Computed values

crystal  symmetry  system  theory  remark  result
ZrTaSn2Se8  P2/m  sheet, 2 layers  r2SCAN+D3(BJ)  doubtful: the cells may differ in a second way, such as a distortion that only some of them made, so their differences needn't come from the stated change  electronic density of states near the Fermi level (within about 0.2 eV) 0.150 states/eV per atom
CuRh₄Zr₅  P4/mmm  -  r²SCAN  -  electronic density of states near the Fermi level (within about 0.2 eV) 0.837 states/eV per atom
AgAuCuSn  P3m1  (11-20) surface, 6.3 Å film  PBEsol  doubtful  electronic density of states near the Fermi level (within about 0.2 eV) 0.347 states/eV per atom
In₃Se₄(110) slab  C2/m  film thickness 7.6 Å  PBEsol  -  electronic density of states near the Fermi level (within about 0.2 eV) 0.323 states/eV per atom
Ga₂PdPtZr₂  P-6m2  -  r2SCAN+SOC  -  electronic density of states near the Fermi level (within about 0.2 eV) 0.574 states/eV per atom
HfPd₅Sc₄(101) slab  P4/mmm  film thickness 12.8 Å  r²SCAN  -  electronic density of states near the Fermi level (within about 0.2 eV) 0.670 states/eV per atom
Hf₂Ru(101) slab  P4/mmm  film thickness 12.3 Å  r²SCAN  -  electronic density of states near the Fermi level (within about 0.2 eV) 0.760 states/eV per atom
DyHg  Pm-3m  -  r²SCAN  -  electronic density of states near the Fermi level (within about 0.2 eV) 4.423 states/eV per atom; Fermi-surface average of vF 1.045 10⁵ m/s; spin polarisation near the Fermi level -86.98 %; highest spin moment of any atom 4.679 Bohr magnetons
CuFeHf₂  Fm-3m  -  r²SCAN  -  electronic density of states near the Fermi level (within about 0.2 eV) 0.656 states/eV per atom; Fermi-surface average of vF 3.933 10⁵ m/s; spin polarisation near the Fermi level -5.55 %; highest spin moment of any atom 1.506 Bohr magnetons
F₅Rb₂Ti(010) slab  Immm  film thickness 6.3 Å  LDA  -  electronic density of states near the Fermi level (within about 0.2 eV) 0.531 states/eV per atom; spin polarisation near the Fermi level 89.18 %; highest spin moment of any atom 0.843 Bohr magnetons
Ag₃Al₃Co₂(010) slab  Cm  film thickness 5.7 Å  HSE03  -  electronic density of states near the Fermi level (within about 0.2 eV) 0.257 states/eV per atom; spin polarisation near the Fermi level 0.97 %; highest spin moment of any atom 1.964 Bohr magnetons
PoSn  F-43m  -  r²SCAN  -  electronic density of states near the Fermi level (within about 0.2 eV) 0.274 states/eV per atom; Fermi-surface average of vF 4.055 10⁵ m/s
AlNbNi₂(110) slab  P4/mmm  film thickness 5.9 Å  PBEsol  doubtful  electronic density of states near the Fermi level (within about 0.2 eV) 0.646 states/eV per atom
Ir₈Rh(100) slab  I4/mmm  film thickness 12.2 Å  HISS  -  electronic density of states near the Fermi level (within about 0.2 eV) 0.749 states/eV per atom
Ge₂NiY(100) slab  Cmcm  film thickness 10.1 Å  HSE03  -  electronic density of states near the Fermi level (within about 0.2 eV) 0.468 states/eV per atom
Ir₂RuSi₂  P-3m1  -  r2SCAN+SOC  -  electronic density of states near the Fermi level (within about 0.2 eV) 0.530 states/eV per atom